Calculated properties

Q: What does r2SCAN meta-GGA give for ScNiRhIr (space group Pmmm)?
A: The heat of formation is -0.56 eV atom⁻¹.

Task: estimate the r2SCAN meta-GGA result for lanthanum rhodium copper germanide (La2Rh2CuGe3) (space group Amm2, orthorhombic).
Answer: heat of formation -0.88 eV atom⁻¹

Q: What does r2SCAN+rVV10 give for Se (space group C2/m)?
A: The heat of formation is 0.09 eV atom⁻¹.
In experiments on Se (amorphous), the formation enthalpy is 5 kJ/mol (relative to trigonal Se).

Q: What does r2SCAN+rVV10 give for cesium copper phosphide (Cs3Cu3P2) (space group R-3m, rhombohedral)?
A: The heat of formation is -0.39 eV atom⁻¹.

Q: What does r2SCAN meta-GGA give for intermetallic Y2RuZn (space group Fm-3m, cubic)?
A: The heat of formation is -0.37 eV atom⁻¹.

Q: What does r2SCAN meta-GGA give for intermetallic Ca3Au9Al2 (space group Immm, orthorhombic)?
A: The heat of formation is -0.60 eV atom⁻¹.

Task: estimate the r2SCAN+rVV10 result for CeS2Cl2 (space group C2/m, monoclinic).
Answer: heat of formation -1.81 eV atom⁻¹

Q: What does r2SCAN+rVV10 give for C4H6ClLiN2 (space group Pca21, orthorhombic)?
A: The heat of formation is -0.31 eV atom⁻¹.